{"compound": "interstitial Ru in amorphous La2Si2O7", "system": "EF = (E_VBM + E_CBM)/2", "method": "DD-PBE0 on r²SCAN geometries", "remark": "not checked against measurements; a learned potential made the glass", "most stable charge state [e]": 2}
{"compound": "the gas-phase ion-pair formation e⁻ + Ca(OH) → Ca⁺ + OH⁻ + e⁻", "method": "B2GP-PLYP-D3(BJ)//ωB97X-D3(BJ)", "remark": "not checked against measurements", "thermochemical threshold energy at 0 K [eV]": 8.27}
{"compound": "dissociation of aqueous [Ru(C6H5O7)(H2O)3] into H⁺ and [Ru(C6H5O7)(OH)(H2O)2]⁻", "system": "ligand, in any protonation state: citrate", "method": "ωB97M-V/C-PCM//B3LYP-D4 with no outer waters and a literature proton hydration energy", "remark": "the same calculation in ωB97M-V/SMD missed its lab check", "pKa at 25 °C": 2.0}
{"compound": "low quartz (silicon dioxide)", "system": "germanium–phosphorus complex (Ge_Si–P_Si), charge 0, spin 1/2, about C1 symmetry, nucleus: O with 1 Si at 1.60 Å and 1 Ge at 1.78 Å, 1.78 Å from the atom with the most spin, the lower in isotropic coupling's size of 2 such", "method": "PBEsol on HSE06 geometries", "remark": "this charge is never the stable one", "isotropic ¹⁷O hyperfine coupling a [MHz]": -70.3, "axial ¹⁷O hyperfine coupling b (A∥ = a + 2b) [MHz]": -7.81, "quadrupole coupling eQVzz/h of ¹⁷O [MHz]": -5.87, "net spin on the atom (in its Voronoi cell) [electrons]": 0.051}